Simulation summary

With r2SCAN+rVV10, we obtain for Co$_5$Pd$_3$ (space group R3m, no. 160) (at 5 GPa) a density of electronic states g(E) within roughly 0.2 eV on either side of the Fermi level of 0.817 states/eV per atom, a spin polarisation near the Fermi level of -65.30 % and a maximum local spin moment of 2.141 μB.
Calculations on B2 zinc oxide with WC yield a density of electronic states g(E) within roughly 0.2 eV on either side of the Fermi level of 0.266 states/eV per atom and a Fermi-surface average of v$_F$ of 1.470 10⁵ m/s.
With BLYP, we obtain for AgCu4NiSn2 (space group Pm) a density of electronic states g(E) within roughly 0.2 eV on either side of the Fermi level of 0.374 states/eV per atom.
Calculations on Y$_5$SiSe$_4$ (space group I4/m, no. 87) with WC yield a density of electronic states g(E) within roughly 0.2 eV on either side of the Fermi level of 0.438 states/eV per atom.
Calculations on Zr2NbCo2 (space group Immm) with optB88-vdW yield a density of electronic states g(E) within roughly 0.2 eV on either side of the Fermi level of 0.941 states/eV per atom.
With WC, we obtain for AlLiF6 (space group Fm-3m) (remark: doubtful: a missing or small moment may come from starting with too little spin, or none) a density of electronic states g(E) within roughly 0.2 eV on either side of the Fermi level of 1.263 states/eV per atom.
With MS2, we obtain for Nb$_5$Ir (space group Cmmm, no. 65) (at 12 GPa) a density of electronic states g(E) within roughly 0.2 eV on either side of the Fermi level of 0.557 states/eV per atom.
Calculations on CaIrO3 (space group P6322) (+1% biaxial strain in the (0001) plane) with r²SCAN yield a density of electronic states g(E) within roughly 0.2 eV on either side of the Fermi level of 0.546 states/eV per atom, a strain energy per atom of 1.709 meV atom⁻¹ and an average in-plane normal stress (+ tensile, − compressive) of 1.777 GPa.